Simulation summary

| Crystal | Symmetry | Method | Remark | Result |
|---|---|---|---|---|
| DyZnPO | R-3m | r2SCAN | - | ΔE_f -2.1 eV/atom |
| Sr2CaAl2P4 | C2/m | r2SCAN | - | effective electron mass in the b direction 0.15 mₑ; electron effective mass at 8° from the normal to the ab plane 0.70 mₑ; m_e* at 8° from a 1.3 mₑ |
| SnP4O12 | C2/c | r2SCAN+SOC | - | spin splitting of the valence band 0.00 meV; spin-splitting parameter α of the valence band 0.00 eV Å; CB spin splitting 0.00 meV; k-linear conduction-band spin-splitting coefficient 0.00 eV Å |
| Y2ScCu4Ge4 | Immm | r2SCAN | - | cell volume per atom 17 Å^3/atom |
| NiPdNbTe3 | P21/m | r2SCAN+rVV10 | - | Fermi-level density of states g(E_F) in the presence of SOC 0.46 per eV per atom |
| Ba3Mg7In2 | P2/m | r2SCAN | - | Ba 5d PDOS at E_F (states/eV/Ba atom) 0.99; In 5s PDOS at E_F (states/eV/In atom) 0.021; In 5p PDOS at E_F (states/eV/In atom) 0.74 |
| Zr6CoSi2 | P-62m | r2SCAN | - | V_zz at the Co nucleus 8.92 ×10²¹ V/m²; (V_xx − V_yy)/V_zz at the Co site 0.00; magnitude of e²qQ/h at the Co site 90.5 MHz; highest nuclear quadrupole resonance frequency of cobalt 19.4 MHz; V_zz at the Si nucleus 2.45 ×10²¹ V/m²; (V_xx − V_yy)/V_zz at the Si site 0.00 |
| Pd4AuSb | C2/m | r2SCAN | - | elastic tensor component C44 60.4 GPa; elastic tensor component C55 30.8 GPa; elastic tensor component C66 42.1 GPa; elastic tensor component C15 20.4 GPa; elastic tensor component C25 10.7 GPa; elastic tensor component C35 -15.6 GPa |
| Ca3In2Ga | P-3m1 | r2SCAN | - | elastic tensor component C11 83.3 GPa; elastic tensor component C12 22.9 GPa; elastic tensor component C13 11.6 GPa; elastic tensor component C33 95.2 GPa; elastic tensor component C44 21.2 GPa; elastic tensor component C14 13.9 GPa |
| LaYGaGe | Amm2 | r2SCAN | - | n(La 5d) per atom summed over filled states 2.3; mean energy of the filled lanthanum 5d states measured from the Fermi level -1.81 eV; n(La 4f) per atom summed over filled states 0.1; mean energy of the filled lanthanum 4f states measured from the Fermi level -1.47 eV; n(Y 4d) per atom summed over filled states 1.9; mean energy of the filled yttrium 4d states measured from the Fermi level -1.78 eV |
| Sc2GaBi | Cmcm | r2SCAN | - | density of electronic states at ε_F 0.45 per eV per atom |
| Nb3V3Pt2 | R32 | r2SCAN | - | V_zz at the Nb nucleus 7.63 ×10²¹ V/m²; (V_xx − V_yy)/V_zz at the Nb site 0.05; magnitude of e²qQ/h at the Nb site 59.0 MHz; highest nuclear quadrupole resonance frequency of niobium 9.84 MHz; V_zz at the V nucleus 1.58 ×10²¹ V/m²; (V_xx − V_yy)/V_zz at the V site 0.20 |
| CaMg2Ga6 | Immm | r2SCAN | - | bulk modulus K 58 GPa |
| Nd3ReO7 | Cmcm | r2SCAN | - | elastic tensor component C44 56.1 GPa; elastic tensor component C55 83.6 GPa; elastic tensor component C66 72.1 GPa |
| Rb3Ce2HoS6 | C2/m | r2SCAN+rVV10 | 4f levels left out | theoretical bandgap 0.8 eV |
| La2Mg3Sn2 | C2/m | r2SCAN | - | n(Sn 5p) per atom summed over filled states 3.6; mean energy of the filled tin 5p states measured from the Fermi level -2.20 eV |
| Mg4Rh3 | I4/mmm | r2SCAN | - | n(Rh 4d) per atom summed over filled states 8.9; mean energy of the filled rhodium 4d states measured from the Fermi level -1.78 eV |
| CaZn2MnF8 | I-4 | r2SCAN+U | - | site-projected magnetic moment of Mn 4.39 Bohr magnetons |
| MgFeRhPd | F-43m | r2SCAN | - | Fe 3d PDOS at E_F (states/eV/Fe atom) 1.14; Rh 4d PDOS at E_F (states/eV/Rh atom) 0.54; Pd 4d PDOS at E_F (states/eV/Pd atom) 0.41 |
| Sr2La3PaN6 | C2/m | r2SCAN | - | energy separation between the two highest valence bands 0.13 eV |
| CaHgSn | P63/mmc | r2SCAN | - | Re(ε) at 633 nm -2.1; imaginary part of the dielectric function at 633 nm 34 |
| Cu2MnSiS4 | Pmn21 | r2SCAN shifted to the HSE06 gap | - | direct absorption onset at α = 1 μm⁻¹ 3.18 eV; theoretical onset–gap separation (E_onset − E_gap) 0.30 eV; direct absorption onset at α = 10 μm⁻¹ 3.57 eV; α_direct at λ = 589 nm 0.00 per μm; ideal solar cell efficiency η (thickness L = 0.5 μm, direct absorption) 3.4 % |
| K2HfSi3O9 | P63/m | r2SCAN | - | n(K 3p) per atom summed over filled states 6.0; occupied K 3p band center relative to the valence band maximum -11.42 eV; n(Hf 5d) per atom summed over filled states 1.7; occupied Hf 5d band center relative to the valence band maximum -3.07 eV; n(Si 3p) per atom summed over filled states 0.9; occupied Si 3p band center relative to the valence band maximum -4.11 eV |
| La3Ir2Cu2Si4 | Immm | r2SCAN | - | theoretical E_g^SOC 0.00 eV |
| CsCeS2 | P63/mmc | r2SCAN+rVV10 | - | magnetic moment 0.2 μB/atom |
| MgGa5 | C2/m | r2SCAN | - | ⟨q_Bader⟩(Mg) 1.57 e; ⟨q_Bader⟩(Ga) -0.31 e |
| Ce3InS6 | P21212 | r2SCAN shifted to the HSE06 gap | - | zero-frequency electronic refractive index 2.58; high-frequency dielectric constant 6.66; n(589 nm) 2.70; birefringence in the long-wavelength limit 0.038; Δn at 589 nm 0.174; direct absorption onset at α = 1 μm⁻¹ 1.80 eV |
| SrLa2Te3 | P-3m1 | r2SCAN+rVV10 | - | bulk modulus K 50 GPa |
| TiPt8Zn2 | C2/m | r2SCAN | - | magnitude of e²qQ/h at the Zn site 6.67 MHz; highest nuclear quadrupole resonance frequency of zinc 1.92 MHz |
| TlVTeO6 | P312 | r2SCAN | - | K/G 2.49; v_l 3.98 km/s; transverse elastic wave velocity v_t 2.04 km/s; mean acoustic wave velocity 2.28 km/s; Debye temp. 272 K; minimum lattice thermal conductivity κ_min 0.72 W/m·K |
| Nb4Ge2CN | P-3m1 | r2SCAN | - | Nb–N nearest-neighbor distance 2.19 Å; Nb–C nearest-neighbor distance 2.22 Å; Nb–Ge nearest-neighbor distance 2.70 Å |
| Ni3P2Se8 | P-3m1 | r2SCAN+rVV10 | - | first-order pressure coefficient of the electronic gap -222 meV/GPa; theoretical volumetric deformation potential of the energy gap 4.54 eV; theoretical a_V (lowest direct gap) 3.69 eV; incompressibility K 20.4 GPa |